{"compound": "PrTeCl", "space_group": "P4/nmm", "system": "temp. 300 K", "method": "r2SCAN+rVV10", "third- to second-order force ratio F3/F2 in percent at classical thermal displacements": 16, "percentage contribution of four-phonon processes to the scattering of heat-carrying phonons": 8, "percentage of lattice thermal conductivity from wave-like tunnelling": 3}
{"compound": "ordered HfSe₁.₅S₀.₅", "space_group": "Pmn2₁", "system": "temp. 600 K", "method": "r2SCAN+rVV10", "third- to second-order force ratio F3/F2 in percent at classical thermal displacements": 24, "percentage contribution of four-phonon processes to the scattering of heat-carrying phonons": 13, "percentage of lattice thermal conductivity from wave-like tunnelling": 4}